Calculated properties

formula  space group  system  method  remark  result
Tl2Ga2Se3Te  P3m1  -  hybrid DFT (HSE06)  -  calculated gap between filled and empty levels 0.181 eV
BaSeS  Cc  -  SevenNet-0+D3(BJ) (machine-learned potential)  -  formation energy -1.51 eV per atom
AlSb  P3m1  neutral Al-on-Sb antisite, under +1% of biaxial strain in the (0001) plane, 36-atom cell  AM05  doubtful  net spin moment of the cell 0.000 μB
Ga2In2As3Sb  Pmm2  -  PBE+D3(BJ)  doubtful: it includes the strain energy of another functional's geometry  formation energy -0.18 eV per atom
CdHgSeTe  P3m1  -  DFT (r2SCAN)  -  formation energy -0.41 eV per atom
GeBi2Te4  -  neutral Te vacancy (next to 3 Bi) in a sheet, 28-atom cell  HSE06@PBE  doubtful  electron affinity 4.76 eV
L12 Pd3Fe  -  neutral Fe antisite on the Pd site, Pd-rich environment, 32 atoms per supercell  PET-OMat-S (machine-learned potential)  -  formation energy 0.58 eV
GeSiO4  P2_1/c  (001) facet, 7.0-Å-thick slab  LAK  doubtful: it includes the strain energy of another functional's geometry  surface energy 1.79 J/m²
Y2AlGaO6  R3  -  DFT-PBEsol  -  electron effective mass 0.58 electron masses
WGeSi  I4mm  -  SevenNet-0 (machine-learned potential)  -  lowest optical phonon at the zone centre (negative if imaginary) 103.0 cm⁻¹
H3OF  Pnma  2D form, 1-layer slab  PBEsol+D3(BJ)  -  calculated smallest direct gap 7.197 eV
ZnGaPS  R3m  Se-for-S substitution, substitution level 1/7  DFT-PBEsol  -  substitution energy 0.31 eV
Ga2AlN2As  P3m1  O-for-N substitution (next to 1 Al and 3 Ga), 25% O substitution  PBE+SOC  -  density of states within about 0.4 eV of the Fermi level 0.168 states/eV per atom
Si5C3Ge2  Cm  neutral vacancy on the Si sublattice (site 5 of 5), simulation box of 30 atoms  DFT-PBE  doubtful: the average over energy may be far from the value at the Fermi level itself, and can even change the other way  density of states within about 0.4 eV of the Fermi level 0.140 states/eV per atom
InGaNAs  P3m1  (11-20) facet, 7.5-Å-thick slab  DFT-PBEsol  -  mean distance to the nearest neighbour 2.073 Å; distance between the film's outermost nuclei 6.787 Å; shortest distance between two atoms 1.842 Å
BiSb3Se2Te4  Cm  2D form, 3-layer-thick film  PBE+D3(BJ)  doubtful  ionization energy 4.71 eV